Computed values

HSE06 hybrid DFT gives In6LaNi4 in I-42m a N(E) within ~0.4 eV of EF of 0.341 states/eV per atom.